Calculated properties

Q: What does HSE06 give for Al2C2Cr3Ta (P3m1)?
A: The calculated energy gap is 0.00 eV.

Task: estimate the r2SCAN result for BeMn3Te4 (P-4m2) (+0.75% [110] uniaxial strain).
Answer: electron effective mass m* 2.41 m_0

Q: What does TM give for Au2CaMn (Fm-3m)?
A: The electronic density of states near the Fermi level (within about 0.2 eV) is 0.549 states/eV per atom, the average Fermi velocity is 6.912 10⁵ m/s, the spin polarization ratio near the Fermi energy is -33.95 % and the highest spin magnetic moment among all atomic sites is 4.121 μB.

Task: estimate the MACE-MPA-0 (machine-learned potential) result for LaTiZr6 (P-6m2).
Answer: formation energy from the elements 0.14 eV atom⁻¹

Q: What does rVV10 give for C16H8O3 (P212121)?
A: The formation energy from the elements is -0.15 eV atom⁻¹.

Q: What does PBEsol give for C6Mo2Si3W (P3m1)?
A: The R at 589 nm is 42.71 %, the real part of the complex refractive index at 589 nm is 3.074, the extinction coefficient at 589 nm is 2.205, the real part of the complex refractive index at 193 nm is 2.436 and the extinction coefficient at 193 nm is 1.895.

Q: What does r2SCAN-L give for ZrTi2SnS8 (P3m1)?
A: The harmonic average of the effective mass of holes over crystal directions is 1.125 m_0.

Task: estimate the LDA result for C4MoNbSi2 (P3m1).
Answer: electronic density of states near the Fermi level (within about 0.2 eV) 0.487 states/eV per atom

Task: estimate the HSE06 result for Co2Ga4IrPd (R-3m) (remark: doubtful).
Answer: atomic volume 13.6 Å³ per atom

Task: estimate the r2SCAN+D3(BJ) result for C28H15N5 (P-1) (at a pressure of 1 GPa).
Answer: electronic density of states near the Fermi level (within about 0.4 eV) 0.096 states/eV per atom

Q: What does r2SCAN give for Al2GeMgN4 (I-42m)?
A: The bulk modulus is 190 GPa.

Task: estimate the LDA result for LiZrRhGe (F-43m) (remark: without LO-TO splitting).
Answer: highest optical phonon frequency at Γ 407 cm⁻¹

Task: estimate the MS2 result for HfO8Si2Zr (Pm) (remark: doubtful).
Answer: electron effective mass m* 1.90 m_0

Q: What does HSE06 give for La2LuSn2 (Immm)?
A: The bulk modulus is 58 GPa.

Task: estimate the PBEsol result for Ta2Ni3 (P4/nmm) (-0.5% biaxial strain in the (001) plane).
Answer: electronic density of states near the Fermi level (within about 0.2 eV) 0.496 states/eV per atom, strain energy per atom 0.804 meV atom⁻¹ and mean in-plane normal stress in the tension-positive convention -1.894 GPa

Task: estimate the r2SCAN result for GaInLu4N2 (P-6m2).
Answer: bulk modulus 106 GPa

Q: What does HSE06 give for Al3Ni2Rh (P3m1)?
A: The calculated energy gap is 0.00 eV.

Q: What does PET-MAD-S 1.6 (machine-learned potential) give for Ag2Pd4Zn3 (Immm)?
A: The atomic volume is 14.9 Å³ per atom.

Q: What does PBEsol give for FeCo2B (Pnma) (+1.2% biaxial strain in the (010) plane)?
A: The electronic density of states near the Fermi level (within about 0.4 eV) is 0.944 states/eV per atom, the spin polarization ratio near the Fermi energy is -49.63 %, the highest spin magnetic moment among all atomic sites is 2.326 μB, the strain energy per atom is 2.267 meV atom⁻¹ and the mean in-plane normal stress in the tension-positive convention is 3.298 GPa.

Task: estimate the r2SCAN result for Ba2CoZnO2S2 (P3m1) (+2.4% biaxial strain in the (0001) plane).
Answer: magnetization M 0.38 μB per atom

Q: What does PET-MAD-S 1.6 (machine-learned potential) give for As4Pd4Zr3 (I-42m)?
A: The formation energy from the elements is -0.81 eV atom⁻¹.

Q: What does HSE06 give for Ge4HfPt6 (P-6m2)?
A: The electronic density of states near the Fermi level (within about 0.4 eV) is 0.244 states/eV per atom.

Q: What does r2SCAN give for Sc2GeO4 (R-3m) (at 1.5 GPa)?
A: The atomic volume is 12.7 Å³ per atom.

Task: estimate the PBEsol result for TiPdSi2 (P4/mmm) (+1% biaxial strain in the (001) plane).
Answer: electronic density of states near the Fermi level (within about 0.2 eV) 0.474 states/eV per atom, average Fermi velocity 4.300 10⁵ m/s, strain energy per atom 1.877 meV atom⁻¹ and mean in-plane normal stress in the tension-positive convention 2.008 GPa

Task: estimate the r2SCAN+D3(BJ) result for Lu2CCl2 (R-3m) (remark: doubtful).
Answer: harmonic average of the effective mass of holes over crystal directions 0.980 m_0

Task: estimate the OFR2 result for ScCu2Zn (P4/mmm) (P4/mmm order with 67% unlike pairs).
Answer: calculated energy gap 0.00 eV

In the lab, unstrained Rh (Fm-3m) shows a band gap of 0 eV (a metal, no gap).
Task: estimate the N12-SX result for fcc Rh (+2.4% [111] uniaxial strain).
Answer: calculated energy gap 0.00 eV

Task: estimate the PBEsol result for SeSnTe (C2/m) (+0.5% equibiaxial strain in (100)).
Answer: maximum first-shell bond length around tellurium 3.259 angstrom and out-of-plane strain ε⊥ for the (100) orientation -0.730 %

Task: estimate the PET-OMAD-S (machine-learned potential) result for AlInLi2SSe3 (P1).
Answer: bulk modulus 37 GPa

Task: estimate the TM result for HfNi2Si2Ti (R3m) (-1% equibiaxial strain in (0001)).
Answer: atomic volume 14.6 Å³ per atom

Task: estimate the LDA result for Au4In3Sb (P2/c).
Answer: electronic density of states near the Fermi level (within about 0.4 eV) 0.338 states/eV per atom

Q: What does PBEsol give for Ag3Dy3GeSi2 (P-62m)?
A: The length of lattice vector a is 6.970 angstrom, the unit-cell parameter c is 4.207 angstrom, the crystal density is 8.818 g/cm³ and the mean nearest-neighbour distance is 2.756 angstrom.